Computed values

reaction Ru(CH2CHCHCH2)(PhEt)* → Ru(CH2CHCHCH)(PhEt)* + H* on Ru(0001) precovered with 0.6 PhEt per nm², 1.59 nm² cell, PhEt: ethylbenzene by r2SCAN+rVV10//rev-vdW-DF2 (remark: the same calculation in rev-vdW-DF2 missed its lab check on clean surfaces' barriers) -> energy of the transition state relative to the gas-phase reactant -3.37 eV, energy of the transition state less that on the clean surface, both relative to the gas 0.20 eV
reaction Rh(cod)(Cp)* → Rh(cyclo[CCHCHCHCH])(cod)* + H* on Rh(211) precovered with 11.2 H per nm², 1.78 nm² cell, cod: 1,5-cyclooctadiene by optB88-vdW//rev-vdW-DF2 (remark: the same calculation in rev-vdW-DF2 missed its lab check on clean surfaces' barriers) -> energy of the transition state relative to the gas-phase reactant -0.91 eV, energy of the transition state less that on the clean surface, both relative to the gas 1.54 eV